With DFT-PBEsol, we obtain for monoclinic W2InAgO8 [P2] (remark: doubtful) a direction-averaged hole mass m_h (harmonic mean) of 2.199 m_0.

Calculations on Li2TaNbO6 [C2] (+1.5% biaxial strain in the (001) plane) with DFT-PBE yield a direction-averaged hole mass m_h (harmonic mean) of 1.849 m_0, an E_strained − E_unstrained of 3.238 meV/atom and a mean in-plane stress σ_∥ (positive = tensile) of 3.225 GPa.

Calculations on tetragonal PbZrBa2O6 [I4/m] with DFT-r2SCAN (remark: doubtful) yield a direction-averaged hole mass m_h (harmonic mean) of 2.494 m_0.

With DFT-r2SCAN, we obtain for orthorhombic ordered Ge0.25Si0.75 [Pmm2] a direction-averaged hole mass m_h (harmonic mean) of 0.191 m_0.

Calculations on rhombohedral NbTaK2O6 [R3m] ((0001) biaxial strain, ε = +1.5%) with DFT-PBE (remark: doubtful) yield a direction-averaged hole mass m_h (harmonic mean) of 1.664 m_0.

With DFT-r2SCAN, we obtain for monoclinic ordered Ge0.375Si0.625 [Cm] a direction-averaged hole mass m_h (harmonic mean) of 0.161 m_0.

With WC, we obtain for monoclinic ordered MoSe0.25Te1.75 [Pm] a direction-averaged hole mass m_h (harmonic mean) of 2.039 m_0.

Calculations on CuAu-ordered AlInAs2 [P-4m2] (+1.2% biaxial strain in the (001) plane) with DFT-PBEsol yield a direction-averaged hole mass m_h (harmonic mean) of 0.104 m_0, an E_strained − E_unstrained of 1.970 meV/atom and a mean in-plane stress σ_∥ (positive = tensile) of 1.033 GPa.